Simulation summary

r2SCAN+rVV10 gives the 121Sb Mössbauer parameters of CuSbS$_{2}$ (copper antimony disulfide) [C2/c, No. 15] an isomer shift at Sb nuclei (InSb standard) of -4.83 mm/s, an antimony nuclear quadrupole coupling e²Qq of 10.21 mm/s, a main component V$_{zz}$ of the EFG tensor at Sb of -23.3 ×10²¹ V/m² and a Sb quadrupolar asymmetry parameter η$_{Q}$ of 0.14.

r²SCAN gives RaMnPoO$_{6}$ [P312, No. 149] a calculated E$_{gap}$ of 1.60 eV.

r2SCAN+rVV10 gives InTa$_{2}$Te$_{4}$ [Imm2, No. 44] an ε$_{2}$^inter(0.5 eV) of 5.2, an ε$_{2}$^inter(0.75 eV) of 3.4, an ε$_{2}$^inter(1 eV) of 3.2, an ε$_{2}$^inter(1.25 eV) of 2.7, an ε$_{2}$^inter(1.5 eV) of 8.1 and an ε$_{2}$^inter(2 eV) of 9.7.

HSE predicts that RbNaIrCl6 [P312] has a calculated smallest direct band-gap energy E$_{g}$,dir of 1.41 eV.